Simulation summary

compound & space group & case & theory & remark & result \\
\hline
m-HfO$_2$ & - & C substitutional on O complexed with a Si substitutional on Hf, on O bonded to 4 Hf at 2.20 Å on average, magnetization 0 μB per cell at charge 0 and 1 μB per cell at charge -1 & DFT (r2SCAN) & it has rearranged away from the named sites; one charge is never the lowest (negative U); a lower electronic state was found; one vibration describes it poorly; the host also self-traps holes; from an extrapolated curve; such barriers missed their lab check, and real ones can be far lower & Marcus capture barrier (hole capture at charge -1) 0.00 eV \\
a-GaZnO (Ga:Zn = 1:2) & - & O atom (bonded to 1 Ga and 3 Zn; to 1 Ga and 2 Zn without the defect; 3.78 Å from the defect) at an O vacancy (charge 0; the missing O was bonded to 4 Zn; nearest metals Zn at 1.7 Å, Zn at 1.8 Å, Zn at 2.0 Å, Zn at 3.1 Å and Zn at 3.3 Å) & LAK on r2SCAN geometries & such values missed their lab check; a learned potential made the glass & quadrupole coupling C_Q of ¹⁷O 3.11 MHz \\
S at the coincidence interface of W(001) with TiN(001) & - & one solute atom per 0.80 nm², matched at 8:9 surface cells, rotated by 45°, TiN strained by -0.2% and -0.2% & RPBE & the same calculation in r2SCAN missed its lab check; an idealized interface, with no sites tried inside the TiN & Rice-Wang change in the work of separation per solute atom (negative if embrittling) (solute on the W fracture surface) -2.72 eV \\
reaction chd* → cyclo[CH2CHCHCHCHCH]* + H* on Rh(111) precovered with 1.9 (MeCp) per nm² & - & 1.57 nm² cell, chd: 1,3-cyclohexadiene & harmonic transition-state theory on rev-vdW-DF2 & this method missed its lab check on clean surfaces' barriers; the saddle is mainly another motion than the bond's breaking; may be too fast, as any rise to the separated fragments isn't counted & log10 of the forward rate constant in s⁻¹ (200 °C) 9.3; log10 of the forward rate constant in s⁻¹ (300 °C) 10.0; log10 of the forward rate constant in s⁻¹ (400 °C) 10.4 \\
zinc-blende SiC & - & B substitutional on Si, net spin moment: 1 μB for charge 0, 0 μB for charge -1 & r2SCAN + one-dimensional multiphonon theory with HSE06 coupling & from an extrapolated curve; near or past the s-wave limit, so it only shows fast capture; such values missed their lab check badly, and real capture can be far faster & direct multiphonon capture cross-section at 300 K (hole capture at charge -1) 3e-14 cm² \\
AlF3 & - & recoiling F atom, α-AlF3 structure, bonded to 2 Al, 176-atom cell at 0 K, kicked about 3° off [11-20], 39° from pointing at a bonded neighbour, on a line that passes 0.2 Å from the F atom 4.8 Å ahead, one trajectory after a recoil of 22.6 eV & r2SCAN molecular dynamics & - & distance of the struck atom from its site (at 30.58 fs) 2.40 Å; distance of the struck atom from its site (at 45.57 fs) 2.79 Å; distance of the struck atom from its site (at 69.64 fs) 3.02 Å; distance of the struck atom from its site (at 101.99 fs) 3.07 Å; distance of the struck atom from its site (at 153.45 fs) 3.38 Å; distance of the struck atom from its site (at 226.74 fs) 3.67 Å \\
the gas-phase reaction Hf(CH3O)(MeCp)2(CH3) + HOSiH2OSiH2OH → Hf(OSiH2OSiH2OH)(CH3O)(MeCp)(CH3) + MeCpH & - & path: direct proton transfer from the second OH; second reactant: a molecular model of a pair of neighbouring silanols; surface modeled: silica; MeCpH: 1-methylcyclopentadiene & ωB97M-V//ωB97X-D3(BJ) & - & Eckart tunneling factor at the highest transition state (100 °C) 2.7; Eckart tunneling factor at the highest transition state (200 °C) 1.8; Eckart tunneling factor at the highest transition state (300 °C) 1.5; Eckart tunneling factor at the highest transition state (400 °C) 1.4 \\
bcc W & - & Zr substitutional complexed with a single vacancy, at the energy minimum of the migration path & DFT (PBEsol) & this method missed its lab check & lowest principal value of the elastic dipole (positive if it expands the crystal) -6.9 eV; middle principal value of the elastic dipole (positive if it expands the crystal) -0.9 eV; highest principal value of the elastic dipole (positive if it expands the crystal) -0.9 eV \\
Pd$_2$Si & P$\bar{6}$2m & vacancy-assisted Y migration, replacing palladium, with a palladium-site vacancy as its partner & optB86b-vdW on r2SCAN geometries & not checked against measurements; activation energies built on it missed their lab check & migration barrier (within the (001) plane) 1.24 eV; upper bound on the migration barrier (in all three dimensions) 2.31 eV; top of the highest hop in which the guest moves (above the lowest guest-vacancy pair) 0.86 eV \\
a-GaZnO (Ga:Zn = 5:1) & - & O atom (neighbours Ga at 1.86 Å (which has 4 O), Ga at 1.86 Å (4 O), Ga at 1.90 Å (4 O)), defect-free, melt-quenched sample 7 & LAK ΔSCF on r2SCAN geometries & not checked against measurements; a learned potential made the glass & core-level O 1s binding-energy shift (relative to its element's mean in the defect-free film) 0.20 eV \\
(001)-oriented ferroelectric PbZr$_{0.5}$Ti$_{0.5}$O$_3$ film (P4mm) sandwiched between short-circuited cobalt-terminated CoAl(001) electrodes & - & 16 cation planes thick, ending in (Zr,Ti)O2 below and PbO above, ordered alloy, CsCl-type CoAl strained to fit the film, abrupt single-domain model, at the bottom electrode & PBEsol with a finer k-mesh on r2SCAN+rVV10 geometries & the same calculation in r2SCAN+rVV10 missed its lab check; sensitive to spin; a band edge is near the Fermi level in r2SCAN+rVV10, so carriers may spill into the film; includes any change in the interface's bonding & change in the electron barrier on polarization switching (pointing away from the electrode minus toward it) 1.15 eV \\
w-AlN & - & Au substitutional on Al, net spin moment: 3 μB for charge +1, 2 μB for charge 0 & hybrid DFT (HSE06) & such values missed their lab check & emission width at 0 K (electron capture at charge +1) 0.40 eV; emission width at 0 K (hole capture at charge 0) 0.41 eV \\
dissociation of adsorbed H$_2$O into adsorbed OH and adsorbed H on the Si-terminated (011) surface of IrSi (b < a < c setting) precovered with 15.3 Si per nm² & - & supercell area of 1.57 nm² & harmonic transition-state theory on rev-vdW-DF2 & this method missed its lab check on clean surfaces' barriers; the layer is metastable & log10 of the reaction probability per collision from the gas (300 °C) -0.5 \\
CH3 adsorbed on Al-terminated Ni2Al3(10-11) & - & - & RPBE//rev-vdW-DF2 & the same calculation in rev-vdW-DF2 missed its lab check & adsorption energy (negative if bound) -2.27 eV; formation energy (against CH4(g) and H2(g)) 0.11 eV \\
the reaction SiFN(CH3)2* → SiN(CH3)2* + F* on Mo/Si-terminated tetragonal MoSi2(110) & - & - & optB88-vdW//rev-vdW-DF2 & the same calculation in rev-vdW-DF2 missed its lab check & activation barrier from the adsorbed reactant 0.79 eV \\
amorphous In-Ga-Zn oxide (In:Ga:Zn = 2:1:2) & - & Zn atom (bonded to 4 O; 3.94 Å from the defect) at an O vacancy with one H 2.2 Å away (charge -1; as H on metal; the missing O was bonded to 3 In and 1 Ga; the metals nearest to the vacant site are Ga at 1.6 Å, In at 2.2 Å, In at 2.5 Å, In at 2.5 Å and Ga at 3.4 Å) & HSE06 on r2SCAN geometries & such values missed their lab check; a learned potential made the glass; it may ionize in a larger cell; metals trap two of the electrons, and in HSE06 such forms are almost never as stable as charge +1 & quadrupole coupling C_Q of ⁶⁷Zn -24.7 MHz \\
cubic In$_2$O$_3$ & - & Hf substitutional on In complexed with a F interstitial, +1 charge state, spin-1/2, at the In site with 6 O neighbors at an average distance of 2.19 Å, near-C1 symmetry & hybrid DFT (HSE06) & a lower, rearranged state exists & net spin on all the F atoms 0.07 electrons; net spin on all the Hf atoms -0.01 electrons; net spin on all the In atoms -0.01 electrons; net spin on all the O atoms 0.96 electrons \\
RuTi & Pm-3m & Li on Ti's site, rich limits set by the pure elements or spontaneous vacancies, ignoring other compounds & PBEsol on r2SCAN geometries & not checked against measurements; may not be converged with the cell's size & solution energy (Ru-rich, Li from bulk Li) 0.01 eV; solution energy (Ti-rich, Li from bulk Li) 1.52 eV \\
Al(CH3CH(CH2)CH3)3 adsorbed on Al-terminated θ-CuAl2(001) precovered with 1.1 iPr-amd per nm² & - & 1.83 nm² cell, iPr-amd: N,N'-diisopropylacetamidinate & rev-vdW-DF2 & an adsorbed state may be short-lived & net Bader charge on the adsorbate -0.22 e; work function change on adsorption 0.36 eV; highest harmonic wavenumber of the adsorbate 3022 cm-1 \\
layered hexagonal GaN co-doped with 4.17 cat% Mg and 4.17 cat% Ge, held flat & - & σ = 0, single SQS configuration, Ga$_{44}$Mg$_2$Ge$_2$N$_{48}$ & DFT (r2SCAN) & not checked against measurements & energy relative to the wurtzite phase 475.4 meV per formula unit \\
Nb_6/SiO$_2$(101) (α-cristobalite, 2.4 OSiMe3 nm⁻², 2.4 OH nm⁻²) & - & minimum-energy configuration found, non-reacted with the surface & DFT (PBEsol) & the same calculation in r2SCAN+rVV10 missed its lab check; may include a change of the surface itself; an atom lies within the surface; rests on an intact structure that is metastable against reacting with the surface; a cluster reacted with the surface in this method; the flat form isn't level & energy per atom relative to the bulk metal 2.70 eV; energy to split into adsorbed clusters of 3 and 3 atoms 5.87 eV \\
corundum (Al$_2$O$_3$) & - & Mo substitutional on Al, charge 0, spin 3/2, about C3 symmetry, nucleus: O with 3 Al at 1.84 to 2.02 Å and 1 Mo at 2.08 Å, 2.08 Å from the atom with the most spin, mean of 3 alike & r2SCAN on HSE06 geometries & - & quadrupole coupling eQVzz/h of ¹⁷O 2.30 MHz; net spin on the atom (in its Voronoi cell) 0.072 electrons \\
SiO2 on 4H-SiC(11-20) & - & added Si atom (bonded to 4 Si at 2.15 to 2.16 Å; 6.8 Å into the 4H-SiC from the interface) at Si on C's site (charge 0; 6.8 Å into the 4H-SiC from the interface) in a stack & hybrid DFT (HSE06) & one small model of the interface & intrinsic-atomic-orbital (IAO) charge of Si (ground state) -0.27 e \\
amorphous Ga-Zn oxide (Ga:Zn = 2:1) & - & O atom (neighbours Ga at 1.87 Å (which has 3 O), Ga at 1.88 Å (5 O), Ga at 1.98 Å (5 O); 3.06 Å from the defect) at an O vacancy (charge 0; the missing O was bonded to 3 Ga; nearest metals Ga at 1.4 Å, Ga at 1.6 Å, Ga at 2.0 Å, Zn at 3.4 Å and Ga at 3.5 Å), 1 eV broadening, energy scale calibrated to ZnO's measured peak & LAK with a full core hole on r2SCAN geometries & such values missed their lab check; a learned potential made the glass & onset of the O K-edge absorption (where the cross-section reaches 0.25 Mb) 531.87 eV; centroid of the O K-edge absorption (over 528 to 548 eV) 539.09 eV; peak energy of the O K-edge absorption (1st of 5 peaks) 533.8 eV; peak energy of the O K-edge absorption (2nd of 5 peaks) 536.3 eV; peak energy of the O K-edge absorption (3rd of 5 peaks) 538.3 eV; peak energy of the O K-edge absorption (4th of 5 peaks) 540.8 eV \\
substitutional N on an O site near the amorphous HfO$_2$/amorphous InGaZn$_4$O$_7$ interface & - & 2.9 Å from interface 2 in a-InGaZn$_4$O$_7$, coordinated by 1 Ga and 3 Zn & hybrid DFT (HSE06) & one site in one model; a metastable level; the glass itself may hold the carrier; includes a wider rearrangement of the stack; not converged with the cell's size; its depth differs with its charge; this method missed its lab check & transition level above valence band of amorphous HfO2 (+1/0) 2.37 eV; transition level below conduction band of amorphous HfO2 (+1/0) 3.18 eV \\
bare rutile TiO2(110) & - & ordered monolayer of the sulfonic acid C6H6O3S (R-SO3H → RSO3* + H*, R = phenyl, H* on a surface anion), 5.23 molecules per nm², 2 per cell & rev-vdW-DF2 & this kind of calculation missed its lab check; sensitive to the slab's thickness; such changes were mostly too negative; not every molecule is bonded to the surface; protons moved, so the layer isn't quite the equation's product & change in work function on coating (the step in the vacuum level, with no band bending) -0.47 eV \\
amorphous Si2N2O with 1.7 NH2, 3.4 OH and 3.4 NH per nm² & - & surface N atom (bonded to 2 H and 2 Si; donating an H bond to Br, donating an H bond to N; 2.1 Å below the adsorbate-free surface's top heavy atom) beside reacted HBr (split into Br (with no bond to the surface) and H (on N)), coverage 0.85 per nm² & PBEsol ΔSCF on r2SCAN+rVV10 geometries & its lab check passed, but had no case like this; one small patch, and a learned potential made the glass; the surface is metastable, as it has a lower form; other products may be lower & core-level N 1s binding energy (from the vacuum level of the adsorbate-free surface, calibrated to one measured line) 404.13 eV; core-level N 1s binding-energy shift (relative to the substrate's own line) 1.84 eV \\
a-In–Ga–Zn–O with cation ratio In:Ga:Zn = 1:4:1 & - & Ga atom (bonded to 4 O; 2.78 Å from the defect) at interstitial H (charge -1; as H on metal; nearest metals In at 1.7 Å, Ga at 2.6 Å, In at 2.7 Å, Ga at 2.8 Å and Zn at 2.8 Å) & HSE06 on r2SCAN geometries & such values missed their lab check; a learned potential made the glass; usually not the lowest form at this charge & quadrupole coupling C_Q of ⁷¹Ga 22.1 MHz \\
GaAlAs$_2$ (space group P-4m2) in which Zn replaces 6.25% of the Al atoms (6.8×10²⁰ cm⁻³) & - & neutral dopants arranged periodically in an ordered alloy, cell fixed to the undoped r2SCAN cell & DFT (r2SCAN) & not checked against measurements & change from spin-orbit coupling in the Fermi level's depth in the band (undoped host with as many holes in rigid bands) 0.087 eV \\
hafnon (HfSiO$_4$) & - & N substitutional on O complexed with antisite Si on the Hf sublattice, charge -2, spin 1/2, about C1 symmetry, nucleus: O with 1 Si at 1.60 Å and 1 Hf at 2.01 Å, 2.55 Å from the atom with the most spin & hybrid DFT (HSE06) & - & isotropic ¹⁷O hyperfine coupling a -15.1 MHz; axial ¹⁷O hyperfine coupling b (A∥ = a + 2b) -3.39 MHz; quadrupole coupling eQVzz/h of ¹⁷O -3.53 MHz; field-gradient asymmetry η 0.21; net spin on the atom (in its Voronoi cell) 0.027 electrons; net s spin on the atom (in its PAW sphere) 0.002 electrons \\
hydroxylated rutile SnO$_2$(110) at terminal and bridging OH coverages of 4.7 and 4.7 per nm² & - & reaction O-H* + O-SnMe(NMe2)2* → (O)2SnMe(NMe2)* + HNMe2 (later ligand exchange; following O-H* + SnMe(NMe2)3 → O-SnMe(NMe2)2* + HNMe2; the grafted Sn is bonded to one O and one OH of the surface), 1.29 nm² supercell & RPBE//r2SCAN+rVV10 & not checked against measurements; other bonds change too; sensitive to the slab's thickness & reaction energy (to the separated products) -0.16 eV; reaction energy (to the adsorbed products, before desorption) -0.21 eV; desorption energy of the gaseous product 0.06 eV \\
monolayer PtS2 on a polar monolayer of α-In2Se3-type Al2Te3 & - & 2×2 on √3×√3 cells, rotated by 30°, the polar layer strained to fit, the polar layer's dipole away from PtS2, which lies on its sixfold side & rev-vdW-DF2 & not checked against measurements & valence band maximum relative to the vacuum above -5.951 eV; conduction band minimum relative to the vacuum above -5.104 eV \\